Simulation summary

bare Ru(0001), ordered monolayer of the alcohol C18H38O (R-OH → RO* + ½ H2, R = octadecyl), 4.54 molecules per nm², 2 per cell by r2SCAN+rVV10 on rev-vdW-DF2 geometries (remark: not checked against measurements) → reaction energy per molecule (from the uncoated surface and the gas, negative if favourable) -2.37 eV, work function of the uncoated surface 5.16 eV
anatase-structured TiO2, (001) film at -0.5% biaxial strain, space group I41/amd, the ideal anatase cell's axes a ≤ b, single domain at 0 K and fixed strain by DFT-PBEsol (remark: the same calculation in r2SCAN+rVV10 missed its lab check) → permittivity between fields of ±1 MV/cm (normal to the film) 29.7, polarization induced by 1 MV/cm (normal to the film) 2.54 μC/cm², energy density stored at 1 MV/cm (normal to the film) 1.27 J/cm³
AlN(10-10), outermost Al atoms each bonded to one NH2, outermost N atoms each bonded to one H, reaction N-H* + AlMe2(OiPr) → N-AlMe(OiPr)* + CH4 (first ligand exchange), 0.93 nm² cell by r2SCAN+rVV10 → zero-point correction to the adsorption energy before reaction 0.03 eV
low-density amorphous InGaZnO4 (5.24 g/cm³), O atom (bonded to 3 In and 1 Ga; 3.42 Å from the defect) at an O vacancy holding one H (charge -1; as H on metal; the missing O was bonded to 2 Ga and 1 Zn; nearest metals Zn at 1.5 Å, Ga at 1.7 Å, Ga at 2.1 Å, In at 3.3 Å and In at 3.8 Å) by HSE06 on r2SCAN geometries (remark: such values missed their lab check; a learned potential made the glass; metals trap two of the electrons, and in HSE06 such forms are almost never as stable as charge +1) → quadrupole coupling C_Q of ¹⁷O 1.93 MHz
monoclinic ordered In0.125Al0.875N (No. 8), Sb incorporated on the Al sublattice, an ordered alloy, on the 2a site with 4 N neighbours at a mean 1.91 Å by DFT-HSE06 → distance from the Sb atom to its nearest neighbour, N (charge +2) 1.97 Å, displacement of the Sb atom from the lattice site (charge +2) 0.01 Å, distance from the Sb atom to its nearest neighbour, N (charge +1) 2.03 Å, displacement of the Sb atom from the lattice site (charge +1) 0.13 Å, distance from the Sb atom to its nearest neighbour, N (charge 0) 2.07 Å, displacement of the Sb atom from the lattice site (charge 0) 0.13 Å
surface reaction cyclo[CH(SiH)CHCHCHCH]* → (C5H5)* + SiH* over the Si-terminated (111) plane of NiSi2 by harmonic transition-state theory on optB88-vdW//rev-vdW-DF2 (remark: the same calculation in rev-vdW-DF2 missed its lab check on barriers) → log10 of the forward rate constant in s⁻¹ (200 °C) 9.3, log10 of the forward rate constant in s⁻¹ (300 °C) 10.1, log10 of the forward rate constant in s⁻¹ (400 °C) 10.7, log10 of the backward rate constant in s⁻¹ (300 °C, per site at unit coverages) 9.8
amorphous In-Ga-Zn-O (In:Ga:Zn = 1:1:2), nearest metal to an H on metal at interstitial H (charge -1) by HSE06 ΔSCF on r2SCAN geometries (remark: not checked against measurements; a learned potential made the glass; without the cell's charged background, about 0.2 eV higher per unit of positive charge; some sites include a lasting rearrangement of the glass; most sites probably have a lower form) → core-level Zn 2p binding-energy shift (relative to its element's mean in the defect-free film, mean over the 9 sites where it's bonded to 3 O and 1 H) 0.15 eV, core-level Zn 2p binding-energy shift (relative to its element's mean in the defect-free film, mean over the 4 sites where it's bonded to 4 O and 1 H) -0.13 eV
methylated amorphous SiO2 with 2.8 Si-CH3/nm² and 1.4 OH/nm² (model of SiOCH), reaction [C6H14Si]H* + RuO4 → [C6H14Si]ORuO2(OH)* at a full inhibitor layer of butyl(dimethylamino)dimethylsilane (bound by SiMe2(nBu)(NMe2) + H* → SiC6H15* + C2H7N; 0.7 per nm²), 1.45 nm² cell, gas at 10 Pa by transition-state theory on optB88-vdW//r2SCAN+rVV10 (remark: not checked against measurements; one patch of a glass that a learned potential made; the slab may have a lower form; with estimated vibrations) → log10 of the net rate per site in s⁻¹, ignoring competing reactions (150 °C) -4.6, log10 of the net rate per site in s⁻¹, ignoring competing reactions (250 °C) -3.7, log10 of the net rate per site in s⁻¹, ignoring competing reactions (350 °C) -4.7
InF2(H2O)-OIn(OH)2(H2O) cluster model of In2O3 at the second transition state of indium–oxygen bond scission by HF2⁻ in aqueous medium, 3 further explicit waters, etchant at 1 mol/L, a path on which the metal first binds the new group; at this point: In-F forms by B3LYP-D4/C-PCM → In-O distance (bond to the leaving group) 2.158 Å, magnitude of the imaginary frequency 78 cm-1, In-F distance (forming bond) 2.999 Å, angle between the forming bond and the bond to the leaving group 85 degrees
gaseous InMe(OMe)2⁺, doublet, cation of: dimethoxo(methyl)indium by ωB97X-D3(BJ) → zero-point energy 3.170 eV
NH3_ads + O_ads → NH2_ads + OH_ads on Mo2N(001) (β phase, Mo/N-terminated) by RPBE//rev-vdW-DF2 (remark: the program warned about an electronic state; a lower minimum lies just before the saddle) → activation barrier from the separately adsorbed reactants 0.22 eV
unsupported 8-cation-layer HfO2 (110) slab cleaved from the monoclinic P21/c phase, with 3 × (O replaced by NH) on each face per 38 Å² cell by one-shot HSE06 on r2SCAN+rVV10 orbitals and geometries (remark: not checked against measurements; sensitive to the arrangement of H) → change in ionisation energy from the bare film (from the bulk band edge, mean of both faces) -0.81 eV